Compound	Case	Theory	Remark	Result
TiN(100) (clean surface)	reaction SiH3(NSi2H6) → SiH2(NSi2H6)* + H* at a full inhibitor layer of butanethiol (bound by BuSH → C4H9S* + ½ H2; 5.6 per nm²), less one molecule per cell,, slab cell with a surface area of 1.78 nm²	rev-vdW-DF2//r2SCAN+rVV10	not checked against measurements; its electronic state is in doubt; the reference layer relaxed to a lower form	activation barrier (from the adsorbed state) 1.68 eV
hydroxylated monoclinic HfO2(-111), with 2.3 terminal OH and 2.3 bridging OH per nm²	reaction Ru(dmbd)(CO)3 → RuC9H10O3* (in which the surface's O-H bond parts; Ru(dmbd)(CO)3 = tricarbonyl(2,3-dimethylbutadiene)ruthenium), 1.31 nm² cell	optB88-vdW//r2SCAN+rVV10	r2SCAN+rVV10 missed its lab check on barriers	activation barrier (from the adsorbed state) 0.81 eV; transition-state energy (relative to the separated reactants) -0.28 eV